DFT results

We ran optB86b-vdW on BaPbLu4O8 [Amm2] (remark: doubtful: it includes the strain energy of another functional's geometry) and found that its alloy formation enthalpy from the Cmcm parent compounds BaLu2O4 and PbLu2O4 is 0.114 meV atom⁻¹.